Computed values

According to DFT-LDA, the (0 0 1) surface of tetragonal FePt₂ (space group I4₁/amd, no. 141) (11.5 Å thick layer) (remark: doubtful) has a spin polarisation near the Fermi level of -35.43 %.
According to r²SCAN, the (11-20) surface of trigonal IrCo₄Ag₃ (space group P3m1, no. 156) (4.0 Å thick layer) (remark: doubtful) has a spin polarisation near the Fermi level of -34.95 %.